DFT results

crystal  symmetry  method  computed band gap [eV]
Ti4MoCo  Cmmm  r²SCAN  0.00
Pb11HgSn4Te16  Cm, #8  HSEsol  0.23
HgGa2Te2  R-3m, #166  HSE06  0.79
Ba3Sc4O9  R-3  an optimally tuned hybrid with spin-orbit coupling  5.73
BaAg2O2  I41/amd  r²SCANh  2.92
Cd2TeCl3  P21/c  r²SCAN+D4  2.57
BaInP  Pnma  HSE06  0.40
SrLa4ON4  I4/mmm  HSE06  0.92